Simulation summary

## RuFeTe4 in P2/m, S substituting for Te (3-fold site), 1 in 16
WC results
theoretical gap between the highest occupied and lowest unoccupied levels: 0.000 eV

## YScN$_{2}$ in P$\bar{3}$m1, substitutional C on the N site (CN) (next to 6 Y), 1/24 substitution
r²SCAN results
remark: doubtful: the moment doesn't fit the electron count, so bands are partly filled on this k-mesh
theoretical gap between the highest occupied and lowest unoccupied levels: 0.000 eV

## ordered Cd$_{0.5}$Zn$_{0.5}$O in P3m1
LDA results
theoretical gap between the highest occupied and lowest unoccupied levels: 0.000 eV

## In3GaN4 in I-42m, neutral H interstitial, 32-atom cell
GGA-PBEsol results
theoretical gap between the highest occupied and lowest unoccupied levels: 0.000 eV

## RaCuB$_{2}$O$_{5}$ in C2
HSE results
theoretical gap between the highest occupied and lowest unoccupied levels: 3.840 eV
maximum local spin moment: 0.739 μ_B

## Cu$_{2}$ZnSiSe$_{4}$ (copper zinc silicon selenide) in Pmn2$_{1}$, substitutional Pb on the Si site (PbSi), 1/4 substitution
HSE results
theoretical gap between the highest occupied and lowest unoccupied levels: 0.776 eV

## CuH3NCl in I213, neutral Cl vacancy, 48-atom cell
HSE results
theoretical gap between the highest occupied and lowest unoccupied levels: 1.119 eV
net magnetic moment of the simulation cell (spin only): 1 μ_B
maximum local spin moment: 0.208 μ_B

## trirutile MgBi$_{2}$O$_{6}$, substitutional Li on the Bi site (LiBi), 1/8 substitution
r2SCAN+rVV10 results
theoretical gap between the highest occupied and lowest unoccupied levels: 0.000 eV

## beta-lead(IV) oxide in P4$_{2}$/mnm, substitutional C on the O site (CO), 3.12% C substitution
N12 results
theoretical gap between the highest occupied and lowest unoccupied levels: 0.000 eV

## In$_{6}$As$_{5}$Sb in C2, neutral In antisite on the As site (InAs) (site 4 of 5), cell size N$_{atoms}$ = 36
HSE results
remark: doubtful: the moment doesn't fit the electron count, so bands are partly filled on this k-mesh
theoretical gap between the highest occupied and lowest unoccupied levels: 0.000 eV
net magnetic moment of the simulation cell (spin only): 1 μ_B
maximum local spin moment: 0.154 μ_B

## beta-copper(II) orthovanadate, substitutional Li on the Cu site (Li$_{Cu}$) (site 2 of 2), 1/6 substitution
HSE results
remark: not the ground state
theoretical gap between the highest occupied and lowest unoccupied levels: 0.542 eV
net magnetic moment of the simulation cell (spin only): 4 μ_B
maximum local spin moment: 0.736 μ_B

## ordered WSe$_{1.25}$Te$_{0.75}$ in P3m1
LDA (VWN) results
theoretical gap between the highest occupied and lowest unoccupied levels: 0.061 eV

## Zr$_{2}$TiNi$_{4}$Sb$_{4}$ in I$\bar{4}$2m, neutral Ti antisite on the Ni site (TiNi), cell size N$_{atoms}$ = 33
GGA-PBEsol results
theoretical gap between the highest occupied and lowest unoccupied levels: 0.000 eV

## tetragonal BaO2 in I4/mmm, Si substituting for O, 1 in 16
DD-RSH-CAM results
theoretical gap between the highest occupied and lowest unoccupied levels: 2.866 eV
net magnetic moment of the simulation cell (spin only): 2 μ_B
maximum local spin moment: 0.181 μ_B

## Ca3Mg2Cu2As4 in P-3m1, Sc substituting for Ca (9-fold site), 1 in 9
DD-r2SCANH results
theoretical gap between the highest occupied and lowest unoccupied levels: 0.000 eV

## β-Ge3N4 in P63/m, Ni substituting for Ge, 1 in 18
HSE results
theoretical gap between the highest occupied and lowest unoccupied levels: 0.697 eV
net magnetic moment of the simulation cell (spin only): 4 μ_B
maximum local spin moment: 1.948 μ_B

## Ga2Al5Sb7 in I-4m2, neutral Sb vacancy (site 4 of 4), 28-atom cell
HSE results
theoretical gap between the highest occupied and lowest unoccupied levels: 0.000 eV

## Sc$_{4}$CoSb in C2/c, neutral Sc monovacancy (VSc) (12-fold site), cell size N$_{atoms}$ = 24
HSE results
theoretical gap between the highest occupied and lowest unoccupied levels: 0.000 eV

## ordered In$_{0.625}$Al$_{0.375}$As$_{0.5}$Sb$_{0.5}$ in R3m, neutral O at an interstitial site (O$_{i}$), cell size N$_{atoms}$ = 48
SCAN+rVV10 results
theoretical gap between the highest occupied and lowest unoccupied levels: 0.000 eV

## t-hafnia, substitutional Co on the Hf site (CoHf), 6.25% Co substitution
r²SCAN results
theoretical gap between the highest occupied and lowest unoccupied levels: 0.896 eV

## Sc2Pd in Fd-3m, Zr substituting for Sc (14-fold site), 1 in 16
HSE results
theoretical gap between the highest occupied and lowest unoccupied levels: 0.000 eV

## InSiTe$_{3}$ in P$\bar{3}$1m, substitutional Au on the In site (AuIn), 1/6 substitution
HSE results
theoretical gap between the highest occupied and lowest unoccupied levels: 0.000 eV

## CaCo2P2 in P3221, Ru substituting for Co (site 2 of 2), 1 in 12
GGA-PBEsol results
theoretical gap between the highest occupied and lowest unoccupied levels: 0.000 eV

## In$_{5}$GaP$_{3}$As$_{3}$ in Cm, neutral F at an interstitial site (F$_{i}$), cell size N$_{atoms}$ = 36
GGA-PBEsol results
theoretical gap between the highest occupied and lowest unoccupied levels: 0.000 eV

## ordered In$_{0.625}$Ga$_{0.375}$Sb in P1, neutral Sb monovacancy (VSb) (site 8 of 8), cell size N$_{atoms}$ = 32
r²SCAN results
theoretical gap between the highest occupied and lowest unoccupied levels: 0.000 eV

## CaSn4Se5 in Immm, Sb substituting for Sn (site 2 of 2), 1 in 12
HSE results
theoretical gap between the highest occupied and lowest unoccupied levels: 0.000 eV

## GdInO3 in P63cm, N substituting for O (site 4 of 4), 1 in 18
HSE results
theoretical gap between the highest occupied and lowest unoccupied levels: 2.435 eV
net magnetic moment of the simulation cell (spin only): 43 μ_B
maximum local spin moment: 6.868 μ_B

## Mg2TiO4 in P4122, Fe substituting for Ti, 1 in 4
HSE results
theoretical gap between the highest occupied and lowest unoccupied levels: 3.202 eV
net magnetic moment of the simulation cell (spin only): 2 μ_B
maximum local spin moment: 2.028 μ_B

## ordered InP$_{0.25}$As$_{0.5}$Sb$_{0.25}$ in I$\bar{4}$, substitutional N on the As site (NAs) (site 2 of 2), 1/8 substitution
r²SCAN results
theoretical gap between the highest occupied and lowest unoccupied levels: 0.000 eV

## MoCoGa in F$\bar{4}$3m, substitutional W on the Mo site (WMo), 1/8 substitution
r²SCAN results
theoretical gap between the highest occupied and lowest unoccupied levels: 0.082 eV

## high-pressure clinoenstatite (magnesium metasilicate) in C2/c, substitutional Pb on the Si site (PbSi), 25% Pb substitution
r²SCAN results
theoretical gap between the highest occupied and lowest unoccupied levels: 2.364 eV

## Nb3Al2C in P4132, Cr substituting for Nb, 8.33% Cr
MS-PBEl results
remark: doubtful: the moment doesn't fit the electron count, so bands are partly filled on this k-mesh
theoretical gap between the highest occupied and lowest unoccupied levels: 0.000 eV